First-principles data

According to r²SCAN on HSE06 geometries, a defect pair of a N interstitial and a N interstitial in AlN (aluminum nitride) (charge +1, spin 1/2, about C1 symmetry, nucleus: N with 1 N at 1.39 Å and 3 Al at 1.88 to 1.97 Å, 2.38 Å from the atom with the most spin) (remark: in a test radical the isotropic part was over 25% off the all-electron value) has an isotropic part of the nitrogen-14 hyperfine tensor of 5.74 MHz and a ¹⁴N anisotropic hyperfine constant b (A∥ = a + 2b) of 3.64 MHz.

At the DD-PBE0 on HSE06 geometries level, a defect pair of a B antisite on the N site and a N antisite on the B site in hexagonal boron nitride (at the measured lattice, charge +1, spin 1/2, about Cs symmetry, nucleus: N with 1 N at 1.34 Å and 2 B at 1.38 to 1.55 Å, part of the defect, 1.34 Å from the atom with the most spin) shows an isotropic part of the nitrogen-14 hyperfine tensor of 11.4 MHz, a ¹⁴N anisotropic hyperfine constant b (A∥ = a + 2b) of 18.0 MHz, a ¹⁴N NQCC of -3.75 MHz and a Voronoi spin population of the atom of 0.319 electrons.

At the PBEsol on HSE06 geometries level, In on Ga's site next to Zn on Ga's site in wurtzite GaN [P63mc] (charge 0, spin 1/2, about Cs symmetry, nucleus: N with 2 Ga at 1.91 Å, 1 Zn at 1.98 Å and 1 In at 2.12 Å, 3.16 Å from the atom with the most spin) shows an isotropic part of the nitrogen-14 hyperfine tensor of 4.74 MHz, a ¹⁴N anisotropic hyperfine constant b (A∥ = a + 2b) of 5.22 MHz, a ¹⁴N NQCC of 0.71 MHz and a Voronoi spin population of the atom of 0.107 electrons.